Within GAM, triclinic Zr3S2Te2Se2 [P1] (P1 configuration, 60% heteroatomic pairs) (remark: doubtful: it includes the strain energy of another functional's geometry) is found to have an energy of formation of -0.8 eV/atom.

Within HSE06 hybrid DFT, Na3AuTe2 [I4132] (+2.4% uniaxial strain along [111]) is found to have a calculated band gap of 2.9 eV.

Within HSE06 hybrid DFT, chalcopyrite CuGaTe2 is found to have a mean electron mass of 0.10 m_e.

tetragonal LaPtGaN [P4/nmm] was studied in HSE06 hybrid DFT, where its calculated band gap equals 0.0 eV.